compound & symmetry & theory & remark & energy of mixing from SrPbCl4 and SrPbBr4 in the P4/mmm structure [meV/atom] \\
\hline
SrPbBr$_{3}$Cl & Pmm2 & HSE06 & doubtful: it includes the strain energy of another functional's geometry & 5.265 \\
SrPbBrCl$_{3}$ & Pmm2 & r2SCAN+rVV10 & doubtful: the cell and its end members may not have kept one structure & 9.130 \\